DFT results

At the DFT (r2SCAN) level, C₅Ca₄Ni₃ (#12) shows a density of 3.54 g/cm³, an energy above competing phases of -23 meV/atom, a cohesive energy of 5.29 eV/atom and a states at Fermi level of 0.20 per eV per atom.